DFT results

| formula | symmetry | case | method | remark | result |
|---|---|---|---|---|---|
| β-Ga2O3 | C2/m | C on O's site next to Mg on Ga's site, in its lowest form at each charge | r²SCAN | the pair may not be bound; not checked against measurements | relaxation volume (charge -2, Fermi level at the valence band top) 13.4 Å³; relaxation volume (charge -2, Fermi level at the conduction band bottom) -1.1 Å³ |
| wurtzite aluminum nitride | - | Al vacancy defect paired with a B substitutional on Al, ground-state configuration in each charge state | HSE06 | not checked against measurements | relaxation volume (charge -3, Fermi level at the valence band top) -3.1 Å³; relaxation volume (charge -3, Fermi level at the conduction band bottom) -24.1 Å³; slope of the formation energy with tensile biaxial strain in the (001) plane (charge -3, Fermi level at the valence band top) -351 meV/%; slope of the formation energy with tensile strain under uniaxial stress along [100] (charge -3, Fermi level at the valence band top, minimum over orientations) -165 meV/%; slope of the formation energy with tensile strain under uniaxial stress along [100] (charge -3, Fermi level at the valence band top, maximum over orientations) -98 meV/% |
| beta-silicon nitride | - | O interstitial paired with a C substitutional on Si, ground-state configuration in each charge state | r²SCAN | not checked against measurements | relaxation volume (charge -2, Fermi level at the valence band top) 3.3 Å³; relaxation volume (charge -2, Fermi level at the conduction band bottom) -1.3 Å³; slope of the formation energy with tensile biaxial strain in the (001) plane (charge -2, Fermi level at the valence band top) -130 meV/%; slope of the formation energy with tensile strain under uniaxial stress along [100] (charge -2, Fermi level at the valence band top, minimum over orientations) -95 meV/%; slope of the formation energy with tensile strain under uniaxial stress along [100] (charge -2, Fermi level at the valence band top, maximum over orientations) -4 meV/% |
| wurtzite ZnO | P63mc | Cu on Zn's site next to a vacancy of O, in its lowest form at each charge | HSEsol | not checked against measurements | relaxation volume (charge -1, Fermi level at the valence band top) -11.3 Å³; relaxation volume (charge -1, Fermi level at the conduction band bottom) -13.7 Å³; slope of the formation energy with tensile biaxial strain in the (001) plane (charge -1, Fermi level at the valence band top) 142 meV/%; slope of the formation energy with tensile strain under uniaxial stress along [100] (charge -1, Fermi level at the valence band top, minimum over orientations) 30 meV/%; slope of the formation energy with tensile strain under uniaxial stress along [100] (charge -1, Fermi level at the valence band top, maximum over orientations) 43 meV/% |
| monoclinic IGZO | P2/m | Ca interstitial, cation-ordered structure, lowest-energy configuration along the migration path | HSE06 | a rival form or path lies close; not checked against measurements | relaxation volume (charge +2, Fermi level at the valence band top) 29.6 Å³; relaxation volume (charge +2, Fermi level at the conduction band bottom) 36.9 Å³ |
| cubic ruthenium aluminide | Pm-3m | Zn substitutional on Al | r²SCAN | - | relaxation volume (216-site supercell) 0.2 Å³; distance from the defect atom to the nearest Ru atom 2.58 Å; Bader charge of the Zn defect atom 0.30 e |
| 3C-silicon carbide | - | Li interstitial, at the lowest point of the migration energy curve | r²SCAN | not checked against measurements | relaxation volume (charge +1, Fermi level at the valence band top) 4.9 Å³; relaxation volume (charge +1, Fermi level at the conduction band bottom) 4.5 Å³ |
| C | Fd-3m | Cu on C's site, in its lowest form at each charge | HSE06 | - | relaxation volume (charge 0) 8.9 Å³; slope of the formation energy with tensile biaxial strain in the (001) plane (charge 0) -458 meV/%; slope of the formation energy with tensile strain under uniaxial stress along [110] (charge 0) -227 meV/% |
| Mo | Im-3m | interstitial B, in the lowest form on its migration path | GGA-PBEsol | this method missed its lab check | relaxation volume 9.5 Å³ |
| diamond cubic Si | Fd-3m | interstitial Os, in its lowest form at each charge | HSE06 | - | relaxation volume (charge +1, Fermi level at the valence band top) 1.9 Å³; relaxation volume (charge +1, Fermi level at the conduction band bottom) -1.0 Å³; slope of the formation energy with tensile biaxial strain in the (001) plane (charge +1, Fermi level at the valence band top, minimum over orientations) -30 meV/%; slope of the formation energy with tensile biaxial strain in the (001) plane (charge +1, Fermi level at the valence band top, maximum over orientations) 18 meV/%; slope of the formation energy with tensile strain under uniaxial stress along [110] (charge +1, Fermi level at the valence band top, minimum over orientations) -14 meV/%; slope of the formation energy with tensile strain under uniaxial stress along [110] (charge +1, Fermi level at the valence band top, maximum over orientations) 8 meV/% |
| wurtzite gallium nitride | - | Na interstitial, at the lowest point of the migration energy curve | r²SCAN | not checked against measurements | relaxation volume (charge +1, Fermi level at the valence band top) 10.8 Å³; relaxation volume (charge +1, Fermi level at the conduction band bottom) 16.5 Å³ |
| Al3Sc | Pm-3m | Ar trapped at a vacancy of Sc, Ar next to 12 Al | r²SCAN | rough, from a coarse k-mesh | relaxation volume 11.8 Å³ |
| fcc silver | - | lattice vacancy | GGA-PBEsol | this method missed its lab check | relaxation volume -5.2 Å³; slope of the formation energy with tensile biaxial strain in the (111) plane 43 meV/%; slope of the formation energy with tensile strain under uniaxial stress along [100] 6 meV/% |
| monoclinic zirconia | - | C interstitial, at the lowest point of the migration energy curve | GGA-PBEsol | a rival form or path lies close; not checked against measurements | relaxation volume (charge +4, Fermi level at the valence band top) 15.3 Å³; relaxation volume (charge +4, Fermi level at the conduction band bottom) 19.2 Å³ |
| body-centered cubic tantalum | - | substitutional Ni atom | r²SCAN | the same calculation in PBEsol missed its lab check | relaxation volume -7.4 Å³; slope of the formation energy with tensile biaxial strain in the (110) plane 90 meV/%; slope of the formation energy with tensile strain under uniaxial stress along [100] 23 meV/% |
| tetragonal rutile tin dioxide | - | Ti substitutional on Sn, ground-state configuration in each charge state | HSEsol | not checked against measurements | relaxation volume (charge +1, Fermi level at the valence band top) -3.6 Å³; relaxation volume (charge +1, Fermi level at the conduction band bottom) 4.9 Å³ |
| tetragonal hafnium silicate | I4_1/amd | H interstitial paired with the H interstitial, ground-state configuration in each charge state | r²SCAN | the pair may not be bound; not checked against measurements | relaxation volume (charge +2, Fermi level at the valence band top) 4.2 Å³; relaxation volume (charge +2, Fermi level at the conduction band bottom) 12.2 Å³; slope of the formation energy with tensile biaxial strain in the (001) plane (charge +2, Fermi level at the valence band top) -83 meV/%; slope of the formation energy with tensile strain under uniaxial stress along [100] (charge +2, Fermi level at the valence band top, minimum over orientations) -105 meV/%; slope of the formation energy with tensile strain under uniaxial stress along [100] (charge +2, Fermi level at the valence band top, maximum over orientations) 27 meV/% |
| zinc-blende AlAs | F-43m | C on As's site next to interstitial H, in its lowest form at each charge | HSE06 | not checked against measurements | relaxation volume (charge -2, Fermi level at the valence band top) -25.4 Å³; relaxation volume (charge -2, Fermi level at the conduction band bottom) -18.7 Å³; slope of the formation energy with tensile biaxial strain in the (001) plane (charge -2, Fermi level at the valence band top, minimum over orientations) 112 meV/%; slope of the formation energy with tensile biaxial strain in the (001) plane (charge -2, Fermi level at the valence band top, maximum over orientations) 133 meV/%; slope of the formation energy with tensile strain under uniaxial stress along [110] (charge -2, Fermi level at the valence band top, minimum over orientations) 51 meV/%; slope of the formation energy with tensile strain under uniaxial stress along [110] (charge -2, Fermi level at the valence band top, maximum over orientations) 65 meV/% |
| hexagonal ruthenium | P6_3/mmc | C_i migration, at the highest-energy saddle point for 3D diffusion, C coordinated by 4 Ru | r²SCAN | rough, from a coarse k-mesh | relaxation volume 10.3 Å³ |
| rutile germanium dioxide | - | O vacancy defect paired with an O vacancy defect, ground-state configuration in each charge state | HSE06 | not checked against measurements | relaxation volume (charge +1, Fermi level at the valence band top) 6.2 Å³; relaxation volume (charge +1, Fermi level at the conduction band bottom) 14.7 Å³ |
| zinc-blende GaAs | F-43m | Co on Ga's site, in its lowest form at each charge | r²SCAN | - | relaxation volume (charge -1, Fermi level at the valence band top) -4.7 Å³; relaxation volume (charge -1, Fermi level at the conduction band bottom) -22.4 Å³; slope of the formation energy with tensile biaxial strain in the (001) plane (charge -1, Fermi level at the valence band top) 24 meV/%; slope of the formation energy with tensile strain under uniaxial stress along [110] (charge -1, Fermi level at the valence band top) 12 meV/% |
| theta-alumina | C2/m | O vacancy defect paired with an Al vacancy defect, ground-state configuration in each charge state | HSE06 | not checked against measurements | relaxation volume (charge -1, Fermi level at the valence band top) -2.3 Å³; relaxation volume (charge -1, Fermi level at the conduction band bottom) -9.6 Å³; slope of the formation energy with tensile biaxial strain in the (001) plane (charge -1, Fermi level at the valence band top) 189 meV/%; slope of the formation energy with tensile strain under uniaxial stress along [100] (charge -1, Fermi level at the valence band top) -16 meV/% |
| B1 magnesium oxide | - | Zr substitutional on Mg, ground-state configuration in each charge state | r²SCAN | not checked against measurements | relaxation volume (charge +2, Fermi level at the valence band top) 10.8 Å³; relaxation volume (charge +2, Fermi level at the conduction band bottom) 30.4 Å³; slope of the formation energy with tensile biaxial strain in the (001) plane (charge +2, Fermi level at the valence band top) -155 meV/%; slope of the formation energy with tensile strain under uniaxial stress along [110] (charge +2, Fermi level at the valence band top) -74 meV/% |
| zinc-blende boron nitride | - | N on the B site, ground-state configuration in each charge state | HSE06 | not checked against measurements | relaxation volume (charge +1, Fermi level at the valence band top) 1.3 Å³; relaxation volume (charge +1, Fermi level at the conduction band bottom) 1.9 Å³; slope of the formation energy with tensile biaxial strain in the (001) plane (charge +1, Fermi level at the valence band top) -52 meV/%; slope of the formation energy with tensile strain under uniaxial stress along [110] (charge +1, Fermi level at the valence band top, minimum over orientations) -101 meV/%; slope of the formation energy with tensile strain under uniaxial stress along [110] (charge +1, Fermi level at the valence band top, maximum over orientations) 48 meV/% |
| polar orthorhombic hafnium oxide | Pca2_1 | Ti substitutional on Hf, ground-state configuration in each charge state | HSE06 | not checked against measurements | relaxation volume (charge -1, Fermi level at the valence band top) -1.1 Å³; relaxation volume (charge -1, Fermi level at the conduction band bottom) -2.5 Å³ |
| hexagonal lanthanum oxide | - | Bi substitutional on La, ground-state configuration in each charge state | r²SCAN | not checked against measurements | relaxation volume (charge 0) -0.2 Å³; slope of the formation energy with tensile biaxial strain in the (001) plane (charge 0) 14 meV/%; slope of the formation energy with tensile strain under uniaxial stress along [100] (charge 0) 3 meV/% |
| cubic palladium | Fm-3m | H_i migration, at the highest-energy saddle point for 3D diffusion, H coordinated by 3 Pd | r²SCAN | run without spin, though r2SCAN would give the crystal moments; rough, from a coarse k-mesh | relaxation volume 4.0 Å³ |
| cubic gold | Fm-3m | substitutional Si atom | GGA-PBEsol | this method missed its lab check | relaxation volume -1.6 Å³; slope of the formation energy with tensile biaxial strain in the (111) plane 11 meV/%; slope of the formation energy with tensile strain under uniaxial stress along [100] 1 meV/% |
| zinc-blende gallium phosphide | F-43m | Cl substitutional on P, ground-state configuration in each charge state | HSE06 | not checked against measurements | relaxation volume (charge +2, Fermi level at the valence band top) 13.1 Å³; relaxation volume (charge +2, Fermi level at the conduction band bottom) 6.7 Å³; slope of the formation energy with tensile biaxial strain in the (001) plane (charge +2, Fermi level at the valence band top) -82 meV/%; slope of the formation energy with tensile strain under uniaxial stress along [110] (charge +2, Fermi level at the valence band top) -40 meV/% |
| cubic indium oxide | - | N interstitial, ground-state configuration in each charge state | DD-r2SCAN | not checked against measurements | relaxation volume (charge +3, Fermi level at the valence band top) 16.4 Å³; relaxation volume (charge +3, Fermi level at the conduction band bottom) 33.5 Å³; slope of the formation energy with tensile biaxial strain in the (001) plane (charge +3, Fermi level at the valence band top, minimum over orientations) -223 meV/%; slope of the formation energy with tensile biaxial strain in the (001) plane (charge +3, Fermi level at the valence band top, maximum over orientations) -144 meV/%; slope of the formation energy with tensile strain under uniaxial stress along [110] (charge +3, Fermi level at the valence band top, minimum over orientations) -77 meV/%; slope of the formation energy with tensile strain under uniaxial stress along [110] (charge +3, Fermi level at the valence band top, maximum over orientations) -38 meV/% |
| alpha-molybdenum disilicide | I4/mmm | Ge substitutional on Mo | r²SCAN | not checked against measurements | relaxation volume 8.0 Å³; slope of the formation energy with tensile biaxial strain in the (001) plane -261 meV/%; slope of the formation energy with tensile strain under uniaxial stress along [100] -99 meV/% |
| rock-salt TiN | Fm-3m | In on Ti's site | RPBE | not checked against measurements | relaxation volume 7.5 Å³; slope of the formation energy with tensile biaxial strain in the (001) plane -190 meV/%; slope of the formation energy with tensile strain under uniaxial stress along [100] -77 meV/% |